First-principles data

[r2SCAN+D3(BJ)] Pd3ZnO6 (space group Cmmm), neutral interstitial zinc, 40-atom host supercell, chemical potentials taken from the elemental phases: ΔE_f = 1.1 eV
[PET-OMat-S (machine-learned potential)] CoPS (space group P2_1/c): V/N = 14 Å3/atom
[r2SCAN] CuZnBi (space group F-43m), neutral antisite zinc on the bismuth sublattice, 24-atom supercell: N(E) within ~0.4 eV of E_F = 0.326 states/eV per atom
[r2SCAN] Zn3Al2Zr3N8 (space group Cm), neutral Zr vacancy (site 2 of 2), 32-atom cell: calculated widest band gap in the vicinity of the Fermi level = 1.130 eV, calculated E_gap (HOMO-LUMO) = 0.000 eV
[vdW-DF3-opt2] BaSr2Pd2 (space group Cmc2_1), (1 0 0)-oriented surface, t_film = 8.9 Å (remark: doubtful: it includes the strain energy of another functional's geometry): surface energy per unit area = 0.7 J/m²
[HISS] CsSiTe3 (space group Cc): calculated widest band gap in the vicinity of the Fermi level = 2.172 eV, calculated E_gap (HOMO-LUMO) = 2.172 eV
[SevenNet-0 (machine-learned potential)] Sc4Pt2AgZn (space group R-3m): lowest optical-branch frequency at the BZ center (negative for an imaginary mode) = 42.87 1/cm
[HSE06] BaSrLaTaO6 (space group Cm): formation enthalpy = -3.2 eV/atom
[r2SCAN] Sc3Zn2Ga (space group P-3m1), substitutional zirconium on the scandium site (8-fold site), sublattice concentration 1/18: ΔE_sub = 0.3 eV
[optB88-vdW] Mg2AgInSe4 (space group I-42m): elastic tensor component C44 = 18.66 GPa, Poisson's ratio (Hill) = 0.374, polycrystalline longitudinal elastic wave velocity v_l = 3.860 km/s, polycrystalline transverse sound velocity = 1.731 km/s, Debye temperature Θ_D from the average sound velocity = 191.7 K
[r2SCAN] KAl2NbO6 (space group C2/c), neutral niobium-site vacancy, 40-atom host supercell, chemical potentials taken from the elemental phases: ΔE_f = 16.2 eV
[r2SCAN] Ca2Pb4Se3S3 (space group Pmmm): hole effective mass (harmonic mean over directions) = 0.281 mₑ, median photon energy hν for optical transitions = 3.908 eV
[mBEEF] Ir2CoAl4 (space group R-3m), neutral aluminum-site vacancy (11-fold site), 28-atom supercell: N(E) within ~0.4 eV of E_F = 0.527 states/eV per atom
[r2SCAN] Sc2InS (space group R3m), (11-20)-oriented surface, t_film = 8.8 Å: N(E) within ~0.2 eV of E_F = 0.695 states/eV per atom
[r2SCAN] alpha-PbO2-type SnO2 (space group Pbcn), Au substituting for Sn, 25% Au: net magnetic moment of the simulation cell (spin only) = 1 Bohr magnetons, max. atomic spin moment m_s = 0.393 Bohr magnetons
[PBEsol] thortveitite-type Y2Si2O7, substitutional ruthenium on the silicon site, doped with 10% ruthenium (remark: doubtful): calculated widest band gap in the vicinity of the Fermi level = 2.139 eV